Calculated properties

non-defect Ga-O bond near the interface of a-In3GaZn2O8 covered by a-Al2O3, 0.4 Å into the amorphous Al2O3 from interface 1, total charge 0, reaction: Ga-O + H2O → Ga-OH + H-O
functional: r2SCAN+rVV10
remark: one path at one site in one model; may include a change elsewhere in the stack; the products have a lower arrangement; not checked against measurements
activation energy for the reverse reaction, Ea,r: 0.05 eV
reaction energy ΔEr (EFS − EIS): 0.88 eV

amorphous InGaZnO4 (cooled at 3 K/ps), 96 O atoms, defect-free, quenched sample 3
functional: r2SCAN
remark: not checked against measurements; a learned potential made the glass
mean O 1s core-level binding-energy shift in the initial-state approximation for the 6 sites coordinated by 2 In and 2 Zn, referenced to the mean of all O sites: -0.17 eV
mean O 1s core-level binding-energy shift in the initial-state approximation for the 4 sites coordinated by 3 In and 1 Ga, referenced to the mean of all O sites: 0.21 eV
mean O 1s core-level binding-energy shift in the initial-state approximation for the 3 sites coordinated by 3 In and 1 Zn, referenced to the mean of all O sites: -0.17 eV
mean O 1s core-level binding-energy shift in the initial-state approximation for the 8 sites coordinated by 1 In and 2 Ga, referenced to the mean of all O sites: 0.06 eV
average initial-state O 1s binding energy shift of the 5 atoms coordinated by 1 In, 2 Ga and 1 Zn relative to the overall O average: 0.22 eV
average initial-state O 1s binding energy shift of the 16 atoms coordinated by 1 In, 1 Ga and 1 Zn relative to the overall O average: -0.18 eV

SiF3CH3* → CH3* + SiF3* step on ruthenium/silicon-terminated CsCl-type RuSi(110)
functional: rev-vdW-DF2
remark: not checked against measurements
reaction energy with each species adsorbed separately: -0.08 eV

SiMe4 adsorbed on a free monolayer of h-BN, molecular adsorption, coverage 0.74 nm⁻²
functional: r2SCAN+rVV10
substrate deformation energy E_def,sub: 0.00 eV
E(adsorbate in adsorbed geometry) − E(relaxed free adsorbate): 0.00 eV
interaction energy of the deformed adsorbate and surface: -0.31 eV
nonlocal correlation contribution to the adsorption energy (dispersion): -0.22 eV

Cl-covered Si(111) with one adatom bound to each topmost Si, etch step (*Si)3SiCl + MeOH(g) → (*Si)3Si(OCH3) + HCl(g) (MeOH replacing Cl), lateral cell size: 1.15 nm²
functional: rev-vdW-DF2//r2SCAN+rVV10
remark: r2SCAN+rVV10 missed its lab check on barriers
energy barrier from the adsorbed reactants to the transition state: 1.57 eV
barrier height relative to the separated reactants: 1.38 eV
energy barrier for the back reaction from the adsorbed product complex: 1.49 eV
ΔE_overall (maximum of later-state minus earlier-state energy, incl. desorption): 1.57 eV

dissociation of adsorbed PF2 into adsorbed PF and F on Ni/Si-terminated NiSi(010) (b < a < c setting)
functional: optB88-vdW//rev-vdW-DF2
remark: the same calculation in rev-vdW-DF2 missed its lab check
barrier height from the adsorbed reactant to the transition state: 0.19 eV

ZrP (Fm-3m), (110) top surface, current along [1-10], single crystal with fully diffuse surfaces
functional: r2SCAN + a Boltzmann size-effect model
remark: not checked against measurements; its bulk resistivity comes from a calculation that missed its lab check
thin-film resistivity at 295 K and 5 nm thickness: 41.4 μΩ cm
thin-film resistivity at 295 K and 10 nm thickness: 34.0 μΩ cm
thin-film resistivity at 295 K and 20 nm thickness: 30.6 μΩ cm

Zn-alloyed SrTiO3 perovskite with 1 Zn on the Sr sublattice per 8 formula units, stress-free, space group Amm2, pseudocubic axes a ≤ b ≤ c
functional: LDA
remark: not checked against measurements; omits the quantum motion that keeps real SrTiO3 non-polar; includes local shifts around the defects
site-averaged Ti polar displacement δa: 0.000 angstrom
mean Ti polar displacement along the b axis: 0.099 angstrom
average polar displacement of Ti along c: 0.099 angstrom

gas-phase abstraction Pt(MeCp)(CH3)3 + NH2 → Pt(cyclo[C(CH2)CHCHCHCH])(CH3)3 + NH3
functional: ωB97X-D3(BJ)
S(products) − S(reactants) at 298 K and 1 bar: -6.3 J/(mol K)
ΔZPE of reaction: 4.5 kJ/mol

FeB-type YPt (Pnma), r2SCAN-relaxed structure, b < c < a
functional: HSE06
ballistic conductance per unit area across the (001) plane: 0.363 ×10¹⁵ S/m²
ballistic conductance per unit area across the (100) plane: 0.494 ×10¹⁵ S/m²
ballistic conductance per unit area across the (010) plane: 0.523 ×10¹⁵ S/m²
ballistic conductance per unit area across the (110) plane: 0.518 ×10¹⁵ S/m²
ballistic conductance per unit area across the (101) plane: 0.416 ×10¹⁵ S/m²
ballistic conductance per unit area across the (011) plane: 0.452 ×10¹⁵ S/m²

aqueous conversion of [Zn(H2O)6]²⁺ (octahedral, singlet) to [Zn(H2O)5]²⁺ (trigonal bipyramidal, singlet), atom balance closed with H2O(liq)
functional: ωB97M-V/SMD//B3LYP-D4 with no outer waters
remark: not checked against measurements
change in standard Gibbs free energy at 25 °C: 15.4 kJ/mol

polar orthorhombic (Pca21) HfO2 with Gd on 3.12% of the cation sites and F on 1.56% of the anion sites, stress-free, one quasi-random Hf31GdO63F cell, uniform polarization reversal through the tetragonal structure
functional: r2SCAN+rVV10
mean anion displacement between the two polarization states, relative to the cations: 0.569 angstrom
path-averaged Z* per anion: -1.91 e

splitting of chemisorbed SiBr2Cl into adsorbed SiBr2 and a chlorine adatom on Si-terminated Mo3Si(110)
functional: r2SCAN+rVV10//rev-vdW-DF2
remark: not checked against measurements
reaction energy with each species adsorbed separately: 0.15 eV

hydrogen interstitial (H_i) in a-In-Ga-Zn-O with In:Ga:Zn = 5:1:6, sample #1, 162 atoms
functional: HSE06 (relaxed in HSE06) + transition-state theory with r2SCAN prefactors
remark: a learned potential made the glass; the activation energy is too high, to judge by measurements
activation energy of the defect's diffusivity at charge +1, 100 to 400 °C: 1.09 eV
log10 of the diffusion prefactor in cm²/s (charge +1, 100 to 400 °C): -1.2

NH2/NH-terminated amorphous Si3N4 (4.3 NH2/nm², 4.3 NH/nm²), reaction N-H* + Ti(NMe2)4 → N-Ti(NMe2)3* + HNMe2 (Ti(NMe2)4 = tetrakis(dimethylamido)titanium), 1.16 nm² periodic slab model
functional: rev-vdW-DF2//r2SCAN+rVV10
remark: r2SCAN+rVV10 missed its lab check on barriers; its edge-sharing tetrahedra may be unusually reactive; one patch of a glass that a learned potential made; the slab has a lower form
Ea from the adsorbed state: 0.55 eV
TS energy relative to separated reactants: -0.27 eV

aqueous equilibrium [VO2F2]⁻ + HF + H2O ⇌ [VOF3(OH)(H2O)]⁻
functional: r2SCAN-D4/SMD//B3LYP-D4 with no outer waters
remark: not checked against measurements, and ωB97M-V/SMD's mean absolute error on binding constants is 8.1 log units
logarithmic equilibrium constant log K at 25 °C: 1.4

zinc-blende-type Ga0.75Sc0.25N alloyed with Al at a cation fraction of 33.3%, stress-free, Ga20Al16Sc12N48 SQS supercell, one configuration
functional: r2SCAN+rVV10
crystal volume per cation-sublattice site: 23.41 Å3

Cl–H bond scission in adsorbed HCl to give adatoms on oxygen-precovered Mo(110) (10.7 O atoms/nm²), periodic surface cell of 1.12 square nanometres
functional: rev-vdW-DF2
remark: the layer has a lower arrangement that the search missed; the saddle is mainly another motion than the bond's breaking
TS Cl···H distance (bond cleavage): 1.35 angstrom
transition-state imaginary-mode wavenumber with immobile slab atoms, sign dropped: 350 cm⁻¹
net Bader charge of the adsorbate at the transition state: -0.02 e
ZPE correction to the forward barrier: -0.05 eV

reaction OH* → H* + O* on Si-terminated tetragonal MoSi2(112) precovered with 14.5 O per nm², periodic surface cell of 1.24 square nanometres
functional: r2SCAN+rVV10//rev-vdW-DF2
remark: the same calculation in rev-vdW-DF2 missed its lab check on clean surfaces' barriers; the surface itself rearranges; the layer has a lower arrangement that the search missed; counts from the reactant's rearranged layer; the top may be too high, as its layer is in a higher form than the reactant's; may include a further rebuilding of the surface
activation barrier for the back reaction starting from separately adsorbed products: 1.47 eV

amorphous In-Ga-Zn-O (In:Ga:Zn = 4:1:1), O atom (bonded to 2 In and 1 Ga at 1.85 to 2.12 Å), quenched structure 1, no defects
functional: r2SCAN with semicore states
remark: such values missed their lab check; a learned potential made the glass
nuclear quadrupole coupling constant C_Q of ¹⁷O: 3.84 MHz

sublimation 2 Al(tmeda)H3(s) → Al2C12H38N4(g), one-dimensional polymer, space group P21/c, primitive-cell Z = 4
functional: rev-vdW-DF2
remark: this method missed its lab check on differences between like compounds; this functional's sublimation energies depend on the pseudopotentials
ΔE_sub (static, no vibrations): 181.7 kJ/mol
enthalpy change on sublimation at 298 K: 175.6 kJ/mol

first transition state in the aqueous cleavage of the Ti-N bond of Ti(OH)3-NHTi(OH)3 (a cluster model of the oxidised surface of a nitride of Ti) by H2PO4⁻, 3 further explicit waters, etchant at 1 mol/L, a path on which the metal first binds the new group; at this point: Ti-O forms
functional: ωB97M-V/SMD//B3LYP-D4
Ti–N(leaving group) Wiberg bond index: 0.57
partial charge on the central Ti from IAO population analysis: 1.50 e
leaving N atom charge (IAO): -0.95 e
Wiberg bond index (WBI) for the incipient Ti–O bond: 0.05

cyclo[C(CH3)(SiCl2)CHCHCHCH] adsorbed on Sc/Si-terminated ScSi(010) (axes c < a < b)
functional: RPBE//rev-vdW-DF2
remark: the same calculation in rev-vdW-DF2 missed its lab check; some starts fell apart, so it may be short-lived
formation energy (gas-phase reference states: CH4, SiH4, HCl, H2): 5.08 eV

rock salt Al0.75Sc0.25N with Si on 12.5% of the cation sites and compensating vacancies on 4.17% of the cation sites, stress-free, one quasi-random Al28Sc12Si6N48 cell
functional: HSE06 on r2SCAN+rVV10 geometries
remark: this method missed its lab check
calculated VBM–CBM gap (counting any defect levels): 2.82 eV